Computed values

PBE0-D3(BJ) on r2SCAN+rVV10 geometries gives one triplet O2 molecule in amorphous-phase Si4O5N2 (bottleneck in one amorphous cell, ringed by 7 Si, 3 N and 4 O atoms, centred 2.1 Å from the closest atom of the unperturbed matrix, shortest contact d(O–O) = 2.40 Å) (remark: not checked against measurements; a learned potential made the glass; the search can miss sites where the gas takes an electron or reacts) an Ea for permeation (highest transition state on the easiest route through the glass vs. the free gas) of 1.89 eV and a migration barrier from the lowest-energy site to the highest saddle point on the most favorable path through the glass of 1.97 eV.
r2SCAN+rVV10 predicts that one triplet O2 molecule in normal-density amorphous SiO2 generated by bond switching (one supercell's bottleneck, ring window of 10 Si + 10 O atoms, centered 2.62 Å from the nearest atom of the guest-free host, minimum contact distance d(O–O) = 2.64 Å) (remark: this method missed its lab check on average over such films; the glass is a bond-switching model; the search can miss sites where the gas takes an electron or reacts) has an Ea for permeation (highest transition state on the easiest route through the glass vs. the free gas) of 0.10 eV, a migration barrier from the lowest-energy site to the highest saddle point on the most favorable path through the glass of 0.41 eV and a ΔE_ZPE for the barrier to permeation of 0.04 eV.